Computed values

Rh₈RuOs (space group P2/m, no. 10) (-3% biaxial strain in the (100) plane) was studied in PBEsol, where its strain energy equals 56.75 meV atom⁻¹ and its half-trace of the in-plane stress tensor (compression negative) equals -23.99 GPa.
Within rVV10, C₁₂H₁₀Cl₂ZnN₂O₄ (space group P-1, no. 2) (+3% uniaxial strain along [100]) is found to have a strain energy of 0.699 meV atom⁻¹ and a stress along the uniaxial loading direction (positive for tension) of 0.693 GPa.
monoclinic Ga2S3 (space group Cc) (+3.38% shear strain between [001] and [010]) was studied in r2SCAN, where its strain energy equals 2.227 meV atom⁻¹ and its stress in shear equals 0.961 GPa.
In₃Ru (space group P4₂/mnm, no. 136) (-0.8% uniaxial strain along [100]) was studied in r2SCAN, where its strain energy equals 0.581 meV atom⁻¹ and its stress along the uniaxial loading direction (positive for tension) equals -0.975 GPa.
Within SevenNet-0+D3(BJ) (machine-learned potential), GaInN₂ (space group R3m, no. 160) (+2.4% shear strain between [11-20] and [1-100]) is found to have a strain energy of 1.722 meV atom⁻¹ and a stress in shear of 1.690 GPa.
Within mBEEF, AgHg2GaTe4 (space group I-42m) (-0.75% biaxial strain in the (001) plane) is found to have a strain energy of 0.449 meV atom⁻¹ and a half-trace of the in-plane stress tensor (compression negative) of -0.337 GPa.
Within r2SCAN, WGeO₄ (space group Pnna, no. 52) (+1% biaxial strain in the (001) plane) is found to have a strain energy of 1.281 meV atom⁻¹ and a half-trace of the in-plane stress tensor (compression negative) of 1.850 GPa.
Within CHGNet 0.3.0 (machine-learned potential), Pd₂NpSi₂ (space group I4/mmm, no. 139) (+2.4% biaxial strain in the (110) plane) (remark: not the ground state) is found to have a strain energy of 7.916 meV atom⁻¹ and a half-trace of the in-plane stress tensor (compression negative) of 3.301 GPa.
wolframite indium orthotantalate (+0.75% shear strain between [100] and [010]) was studied in MACE-MPA-0 (machine-learned potential), where its strain energy equals 0.113 meV atom⁻¹ and its stress in shear equals 0.383 GPa.
Within PET-OMat-S (machine-learned potential), Sn₂Co₃S₂ (space group R-3m, no. 166) (-1% biaxial strain in the (10-10) plane) is found to have a strain energy of 1.947 meV atom⁻¹ and a half-trace of the in-plane stress tensor (compression negative) of -2.022 GPa.
Within MACE-MPA-0 (machine-learned potential), iridium monoboride (IrB) (space group Cmcm, no. 63) (+3% biaxial strain in the (010) plane) is found to have a strain energy of 26.99 meV atom⁻¹ and a half-trace of the in-plane stress tensor (compression negative) of 12.60 GPa.
Within SevenNet-l3i5 (machine-learned potential), Ga7P5Sb2 (space group R3m) (-1.5% biaxial strain in the (10-10) plane) is found to have a strain energy of 3.836 meV atom⁻¹ and a half-trace of the in-plane stress tensor (compression negative) of -1.788 GPa.
ScTaC2 (space group Pmmn) (-2% uniaxial strain along [100]) was studied in SevenNet-0 (machine-learned potential), where its strain energy equals 4.530 meV atom⁻¹ and its stress along the uniaxial loading direction (positive for tension) equals -5.879 GPa.
NiFe₁₃ (space group Amm2, no. 38) (+1.5% biaxial strain in the (100) plane, other dimensions held) was studied in PET-OMat-S (machine-learned potential), where its strain energy equals 5.736 meV atom⁻¹ and its half-trace of the in-plane stress tensor (compression negative) equals 5.499 GPa.
AlTi₃N (space group Pm-3m, no. 221) (-1.5% biaxial strain in the (111) plane) was studied in PBEsol, where its strain energy equals 4.473 meV atom⁻¹ and its half-trace of the in-plane stress tensor (compression negative) equals -3.372 GPa.
Within PET-MAD-S 1.6 (machine-learned potential), Ga₃B₃As₄Sb₂ (space group P3m1, no. 156) (-1.2% biaxial strain in the (0001) plane) is found to have a strain energy of 2.936 meV atom⁻¹ and a half-trace of the in-plane stress tensor (compression negative) of -2.030 GPa.
Within PET-OMat-S (machine-learned potential), In₃CuAg₄ (space group P3m1, no. 156) (+1.6% biaxial strain in the (11-20) plane) is found to have a strain energy of 2.228 meV atom⁻¹ and a half-trace of the in-plane stress tensor (compression negative) of 1.166 GPa.
Within PET-OMAD-S (machine-learned potential), beta-magnesium pyrovanadate (+1.5% biaxial strain in the (001) plane) is found to have a strain energy of 2.681 meV atom⁻¹ and a half-trace of the in-plane stress tensor (compression negative) of 2.317 GPa.
Within MACE-MPA-0 (machine-learned potential), Al2InAs3 (space group Cmc21) (-1.5% uniaxial strain along [001]) is found to have a strain energy of 2.050 meV atom⁻¹ and a stress along the uniaxial loading direction (positive for tension) of -1.723 GPa.
Ga₄InP₃Sb₂ (space group Imm2, no. 44) (+1.6% uniaxial strain along [001], other dimensions held) was studied in PBEsol, where its strain energy equals 1.747 meV atom⁻¹ and its stress along the uniaxial loading direction (positive for tension) equals 1.570 GPa.
Within PBEsol, AlGaIn₄N₆ (space group P3, no. 143) (+4.5% shear strain between [11-20] and [1-100]) is found to have a strain energy of 5.937 meV atom⁻¹ and a stress in shear of 3.060 GPa.
scheelite-type lutetium vanadate (space group I4₁/a, no. 88) (-0.8% biaxial strain in the (001) plane) was studied in PET-OMAD-S+D3(BJ) (machine-learned potential), where its strain energy equals 1.351 meV atom⁻¹ and its half-trace of the in-plane stress tensor (compression negative) equals -2.597 GPa.
Ga₂Ir₃Sr (space group P6/mmm, no. 191) (+3.38% shear strain between [1-100] and [11-20]) was studied in PBEsol, where its strain energy equals 5.171 meV atom⁻¹ and its stress in shear equals 2.772 GPa.
Within PET-OMat-S (machine-learned potential), Mo₇W₅ (space group P2/m, no. 10) (-1% biaxial strain in the (001) plane) is found to have a strain energy of 4.574 meV atom⁻¹ and a half-trace of the in-plane stress tensor (compression negative) of -4.636 GPa.